Simulation summary

## ordered Nb0.5Ta0.5Mo2 (Cmmm, No. 65), +4.5% shear deformation between [100] and [001]
DFT (LDA) results
computed energy band gap: 0.00 eV

## La3O2S (P-3m1, No. 164)
MACE-MPA-0 (machine-learned potential) results
elastic modulus C44: 63.47 GPa
polycrystalline Poisson's ratio ν (Hill average): 0.299
longitudinal wave speed cL in a polycrystal: 4.857 km s⁻¹
speed of sound (shear waves, polycrystal): 2.600 km s⁻¹
Debye temperature ΘD from the average sound velocity: 322.3 K

## Zn4GaSi (Pmmm)
DFT (r2SCAN) results
ρ: 6.623 g/cm3
⟨dNN⟩: 2.670 Å
lattice constant a: 2.670 Å
lattice constant b: 3.891 Å
c-axis length: 8.671 Å
⟨d⟩ from the Si site to its 12 NNs: 2.753 Å

## AlYGaSn intermetallic (Pmmm, No. 47)
r2SCAN+rVV10 results
ΔEf: -0.48 eV/atom